Calculated properties

aqueous conversion of [Ce(C6H5O7)(OH)(H2O)4] (square antiprismatic, singlet, ligand bound by 1 alcohol O and 2 carboxyl O, protonated at carboxyl O) to [Ce(C6H5O7)(OH)(H2O)2] (octahedral, singlet, ligand bound by 1 alcohol O and 2 carboxyl O, protonated at carboxyl O), balanced by liquid water; ligand, in any protonation state: citrate | r²SCAN-D4/SMD//B3LYP-D4 with no outer waters (remark: not checked against measurements) | standard Gibbs energy difference (products − reactants) at 25 °C 14.4 kJ mol⁻¹
aqueous conversion of [Mn(C10H12N2O8)(H2O)]²⁻ (pentagonal bipyramidal, sextet, ligand bound by 2 amine N and 4 carboxyl O) to [Mn(C10H12N2O8)(H2O)2]²⁻ (capped octahedral, sextet, ligand bound by 2 amine N and 3 carboxyl O), balanced by liquid water; ligand, in any protonation state: ethylenediaminetetraacetate | r²SCAN-D4/SMD//B3LYP-D4 with no outer waters (remark: not checked against measurements) | standard Gibbs energy difference (products − reactants) at 25 °C 22.5 kJ mol⁻¹
aqueous conversion of [B(C6H5O7)(OH)]⁻ (tetrahedral, singlet, ligand bound by 1 alcohol O and 2 carboxyl O, protonated at carboxyl O) to [B(C6H6O7)(OH)2]⁻ (tetrahedral, singlet, ligand bound by 1 alcohol O and 1 carboxyl O, protonated at carboxyl O ×2), balanced by liquid water; ligand, in any protonation state: citrate | ωB97M-V/SMD//B3LYP-D4 with no outer waters (remark: not checked against measurements) | standard Gibbs energy difference (products − reactants) at 25 °C 30.0 kJ mol⁻¹
aqueous conversion of [HfF4(H2O)4] (dodecahedral, singlet) to [HfF4(H2O)3] (capped trigonal prismatic, singlet), balanced by liquid water | LC-ωPBE-D3(BJ)/SMD//B3LYP-D4 with no outer waters (remark: not checked against measurements) | standard Gibbs energy difference (products − reactants) at 25 °C -18.8 kJ mol⁻¹
aqueous conversion of [Au(C2H3O2)2(H2O)2]⁺ (square planar, singlet, ligand bound by 2 carboxyl O) to [Au(C2H3O2)(C2H4O2)(OH)(H2O)]⁺ (square planar, singlet, ligand bound by 2 carboxyl O, protonated at carboxyl O), balanced by liquid water; ligand, in any protonation state: acetate | ωB97M-V/SMD//B3LYP-D4 with 12 explicit outer waters and a learned potential's vibrations (remark: not checked against measurements; unsure by about 10 kJ/mol) | standard Gibbs energy difference (products − reactants) at 25 °C 19.0 kJ mol⁻¹
the aqueous conversion of [Hf(C5HF6O2)(OH)3(H2O)] (distorted octahedral, singlet, ligand bound by 2 carbonyl O) to [Hf(C5HF6O2)(OH)3(H2O)2] (capped octahedral, singlet, ligand bound by 2 carbonyl O), balanced by liquid water; ligand, in any protonation state: hexafluoroacetylacetonate | PBE0-D3(BJ)/SMD//B3LYP-D4 with no outer waters (remark: not checked against measurements) | standard Gibbs energy difference (products − reactants) at 25 °C 22.1 kJ mol⁻¹